DFT results

[DFT-r2SCAN] Ir3Ge (space group I4/mcm): E_form = -0.10 eV per atom
[DFT-r2SCAN] SnIrO4 (space group Cmmm): bulk elastic modulus = 237 GPa
[diffusion Monte Carlo on cohesion (with LDA's fixed nodes)] CsO2Sb (space group #15): atomisation energy per atom calculated with diffusion QMC = 3.89 eV per atom
[DFT-r2SCAN] clinopyroxene MgGeO3 (space group C2/c), (110) surface: ionization energy = 7.25 eV